{"compound": "La₃Bi₂Te (lanthanum bismuth telluride)", "space_group": "Immm, orthorhombic", "system": "(010) slab", "method": "r²SCAN+rVV10", "work function [eV]": 3.1}
{"compound": "Hf₅N₄ (hafnium nitride)", "space_group": "R-3m, rhombohedral", "system": "(0001) slab", "method": "r2SCAN", "work function [eV]": 4.6}
{"compound": "NaPd₃S₄ (sodium palladium sulfide)", "space_group": "Pm-3n, cubic", "system": "(211) slab", "method": "r2SCAN", "work function [eV]": 5.0}
{"compound": "Heusler Ni₂HfGa", "system": "(111) slab, without spin polarization", "method": "r2SCAN", "work function [eV]": 4.9}
{"compound": "Ca₂Pd₅P₂ (calcium palladium phosphide)", "space_group": "P4/mmm, tetragonal", "system": "(001) slab", "method": "r2SCAN", "work function [eV]": 2.2}
{"compound": "Ta-W compound Ta₅W₂", "space_group": "R-3m, rhombohedral", "system": "(10-14) slab", "method": "r²SCAN+rVV10", "work function [eV]": 4.2}
{"compound": "FeCoB", "space_group": "Fmmm", "system": "(100) surface", "method": "r2SCAN", "work function [eV]": 5.0}
{"compound": "Fe-Sn compound Fe₅Sn", "space_group": "Cmmm, orthorhombic", "system": "(311) slab", "method": "r2SCAN", "work function [eV]": 4.5}
{"compound": "Sc-Rh-Zn compound Sc₃Rh₄Zn", "space_group": "R-3m, rhombohedral", "system": "(0001) slab", "method": "r2SCAN", "work function [eV]": 4.2}
{"compound": "Ni-Ir-Ga compound Ni₅IrGa₂", "space_group": "Pbam, orthorhombic", "system": "(021) slab", "method": "r2SCAN", "work function [eV]": 4.6}
{"compound": "Sb₃Te₂", "space_group": "R-3m, rhombohedral", "system": "(01-12) slab", "method": "r2SCAN", "work function [eV]": 4.3}
{"compound": "Ti₄Cd₂O (titanium cadmium oxide)", "space_group": "C2/m, monoclinic", "system": "(001) slab", "method": "r2SCAN", "work function [eV]": 4.1}
{"compound": "NdCo₉Si₄ (neodymium cobalt silicide)", "space_group": "I4/mcm, tetragonal", "system": "(110) slab", "method": "r2SCAN", "work function [eV]": 3.8}
{"compound": "Sc₄BiS₂ (scandium bismuth sulfide)", "space_group": "Cmcm, orthorhombic", "system": "(110) slab", "method": "r²SCAN+rVV10", "work function [eV]": 3.5}
{"compound": "tetragonal pentatungsten trisilicide", "system": "(213) slab", "method": "r2SCAN", "work function [eV]": 4.6}
{"compound": "Th-Rh compound Th₅Rh₂", "space_group": "C2/c, monoclinic", "system": "(11-1) slab", "method": "r2SCAN", "work function [eV]": 3.2}
{"compound": "Ti-Nb-Mo compound Ti₂Nb₃Mo₄", "space_group": "P-3m1, trigonal", "system": "(10-10) slab", "method": "r2SCAN", "work function [eV]": 3.8}
{"compound": "Hf-Cu compound HfCu₂", "space_group": "P6/mmm, hexagonal", "system": "(11-20) slab", "method": "r2SCAN", "work function [eV]": 4.3}
{"compound": "Sr5Bi3", "space_group": "P63/mcm", "system": "(0001) surface", "method": "r²SCAN+rVV10", "work function [eV]": 2.0}
{"compound": "Sr-Mg-Al compound SrMg₅Al₂", "space_group": "Immm, orthorhombic", "system": "(110) slab", "method": "r2SCAN", "work function [eV]": 3.0}
{"compound": "Ta-Rh compound TaRh", "space_group": "P4/mmm, tetragonal", "system": "(100) slab", "method": "PBEsol", "work function [eV]": 4.3}
{"compound": "Pd", "space_group": "Im-3m", "system": "(100) surface", "method": "r2SCAN", "work function [eV]": 4.8, "observed": "Pd (Fm-3m): work function 5.3 eV ((100) face)"}
{"compound": "Cu₇Ge₃ (copper germanide)", "space_group": "C2/m, monoclinic", "system": "(001) slab", "method": "r2SCAN", "work function [eV]": 4.7}
{"compound": "Sr2FeIrO6", "space_group": "P-1", "system": "(211) surface", "method": "r2SCAN", "work function [eV]": 5.0}